{"compound": "NaAlSnPbO6", "space_group": "R3", "method": "MACE-MPA-0 (machine-learned potential)", "ΔHf [eV per atom]": -1.89}
{"compound": "MgSc2Se2Te2", "space_group": "P1", "method": "DFT-PBEsol", "ΔHf [eV per atom]": -1.08}
{"compound": "Nb8Cr", "space_group": "I4/mmm", "method": "SevenNet-0 (machine-learned potential)", "ΔHf [eV per atom]": 0.06}
{"compound": "K2CaCdP2", "space_group": "P-4m2", "method": "r2SCAN+rVV10", "remark": "doubtful: it includes the strain energy of another functional's geometry", "ΔHf [eV per atom]": -0.76}
{"compound": "Y4Hf3ZrP4", "space_group": "C2/m", "method": "DFT-r2SCAN", "ΔHf [eV per atom]": -1.13}
{"compound": "MgPdZn", "space_group": "Amm2", "method": "DFT-PBEsol", "ΔHf [eV per atom]": -0.49}
{"compound": "In2Al2AsSb3", "space_group": "P-4m2", "method": "DFT-HSE06", "ΔHf [eV per atom]": -0.28}
{"compound": "InGe", "space_group": "P4/mmm", "method": "WC", "remark": "doubtful: it includes the strain energy of another functional's geometry", "ΔHf [eV per atom]": 0.18}
{"compound": "LaAgPb", "space_group": "P63mc", "method": "DFT (LDA)", "remark": "doubtful: it includes the strain energy of another functional's geometry", "ΔHf [eV per atom]": -0.54}
{"compound": "In4N2PSb", "space_group": "Cm", "method": "r2SCAN+SOC", "remark": "doubtful: it includes the strain energy of another functional's geometry", "ΔHf [eV per atom]": 0.11}
{"compound": "Li2In", "space_group": "I4/mmm", "method": "PET-MAD-S 1.6 (machine-learned potential)", "ΔHf [eV per atom]": -0.33}
{"compound": "Al5NAs4", "space_group": "Imm2", "method": "DFT-HSE06", "ΔHf [eV per atom]": -0.62}
{"compound": "AgCd2InSe4", "space_group": "I-42m", "method": "DFT-HSE06", "ΔHf [eV per atom]": -0.66}
{"compound": "ZnCd3Te3S", "space_group": "Cm", "method": "MS1", "remark": "doubtful: it includes the strain energy of another functional's geometry", "ΔHf [eV per atom]": -0.49}
{"compound": "Au3Sn6Bi2Sb", "space_group": "C2/m", "method": "PET-OMat-S (machine-learned potential)", "ΔHf [eV per atom]": -0.08}
{"compound": "Hf4PtCo", "space_group": "P4/mmm", "method": "DFT-HSE06", "ΔHf [eV per atom]": -0.57}